formula; space group; case; theory; result
AlB2-type vanadium diboride; -; spin-orbit: if heavy; DFT (r2SCAN); "phonon-limited resistivity at 300 K along the best direction 6.42 μΩ cm; ratio of the highest to the lowest resistivity by direction 1.43; phonon-limited resistivity at 77 K by Ziman's formula in r2SCAN, with any correction for spin-orbit coupling 0.31 μΩ cm; rise of the phonon-limited resistivity with temperature at 300 K in r2SCAN, with any correction for spin-orbit coupling 0.494 % per K; Drude lifetime of the electrons at 300 K in r2SCAN, with any correction for spin-orbit coupling 16.0 fs; plasma energy in r2SCAN, with any correction for spin-orbit coupling 6.16 eV"
YNiCu4; P-6m2; spin-orbit: if heavy; DFT (r2SCAN); "phonon-limited resistivity at 300 K along the best direction 8.99 μΩ cm; ratio of the highest to the lowest resistivity by direction 1.98; phonon-limited resistivity at 77 K by Ziman's formula in r2SCAN, with any correction for spin-orbit coupling 2.16 μΩ cm; rise of the phonon-limited resistivity with temperature at 300 K in r2SCAN, with any correction for spin-orbit coupling 0.360 % per K; Drude lifetime of the electrons at 300 K in r2SCAN, with any correction for spin-orbit coupling 16.6 fs; plasma energy in r2SCAN, with any correction for spin-orbit coupling 4.68 eV"
Co₅Li₃Mn₄Sb₄; P4̄3m; -; DFT (PBEsol); "phonon-limited resistivity at 300 K along the best direction 23.47 μΩ cm; mean spin polarisation of a current that phonons alone scatter 100 %; size of the mean spin polarisation of a current that phonons alone scatter 100 %; largest spin polarisation along any direction of a current that phonons alone scatter 100 %"
TiGeSi; C2/c; -; DFT (r2SCAN); phonon-limited resistivity at 300 K along the best direction 12.13 μΩ cm
Sr2N; R-3m; -; DFT (PBEsol); "phonon-limited resistivity at 300 K along the best direction 6.47 μΩ cm; ratio of the highest to the lowest resistivity by direction 10.63; phonon-limited resistivity at 77 K by Ziman's formula 1.25 μΩ cm; rise of the phonon-limited resistivity with temperature at 300 K 0.385 % per K; Drude lifetime of the electrons at 300 K 81.7 fs; plasma energy in PBEsol 2.54 eV"
Fe₄ScY; F4̄3m; -; DFT (PBEsol); "phonon-limited resistivity at 300 K along the best direction 23.21 μΩ cm; mean spin polarisation of a current that phonons alone scatter -7 %; size of the mean spin polarisation of a current that phonons alone scatter 7 %; largest spin polarisation along any direction of a current that phonons alone scatter 7 %"
FeAl; P4/mmm; -; DFT (PBEsol); "phonon-limited resistivity at 300 K along the best direction 32.47 μΩ cm; size of the mean spin polarisation of a current that phonons alone scatter 0.00 %; largest spin polarisation along any direction of a current that phonons alone scatter 0.00 %"
Ga₂Ni₃Zn; P6/mmm; spin-orbit: if heavy; DFT (r2SCAN); "phonon-limited resistivity at 300 K along the best direction 4.37 μΩ cm; ratio of the highest to the lowest resistivity by direction 4.89; phonon-limited resistivity at 77 K by Ziman's formula in r2SCAN, with any correction for spin-orbit coupling 1.46 μΩ cm; rise of the phonon-limited resistivity with temperature at 300 K in r2SCAN, with any correction for spin-orbit coupling 0.362 % per K; Drude lifetime of the electrons at 300 K in r2SCAN, with any correction for spin-orbit coupling 18.4 fs; plasma energy in r2SCAN, with any correction for spin-orbit coupling 5.35 eV"